First-principles data

Formula; Space group; System; Method; Result; measured
scheelite-type barium tungstate; -; -; derived from the RPA on the volume (on r2SCAN's orbitals); density (RPA) 6.36 g/cm3; density 6.4 g/cm³ (tetragonal)
BaEr2NiO5; Immm, No. 71; -; derived from the RPA on the spins' coupling (on r2SCAN+U's orbitals); ΔE_RPA = E(FM) − E(lowest antiparallel order) 59 meV per magnetic atom; -
MgHgTe2; I-42d; -; r2SCAN+rVV10; "G 13 GPa; Young's modulus 35 GPa"; -
tetracalcium trialuminate; I-43m, No. 217; -; r2SCAN; K_0 101 GPa; -
spinel Cu2GeO4; I41/amd; -; r2SCAN; K_0 108 GPa; -
orthorhombic CaVO3; Pnma; -; HSE06; calculated minimum direct band gap 1.70 eV; -
Pd4AuBi; C2/m, No. 12; -; r2SCAN; "volumetric mass density 13.61 g/cm3; energy relative to the most stable decomposition products 27 meV atom⁻¹; atomization energy per atom 3.86 eV atom⁻¹; D(E_F) 0.44 per eV per atom"; -
kagome Fe3Sn2; -; double counting: fixed, bands: r2scan, kelvin: 300; r2SCAN+DMFT at 300 K with a fixed double counting; share of the density of states projected onto magnetic ions at the poorer gap edge in dynamical mean-field theory (0 if there is no gap or a wide band sets it) 0.00 %; -
SrAlIO6; P-31c, No. 163; (10-10) surface plane; r2SCAN; surface energy 1.16 J/m^2; -
ordered GeSe0.5S0.5; P-1, No. 2; -; r2SCAN+rVV10; "volumetric mass density 4.74 g/cm3; energy relative to the most stable decomposition products 30 meV atom⁻¹; atomization energy per atom 3.72 eV atom⁻¹"; -
ZrSnTe4; Cmc21; -; HSE06; calculated VBM–CBM gap 0.62 eV; -
Al2O3; R-3; (11-23) surface; r2SCAN; surface energy 1.63 J/m^2; Al2O3 (phase not stated): mean surface energy 0.905 J/m² (polycrystal)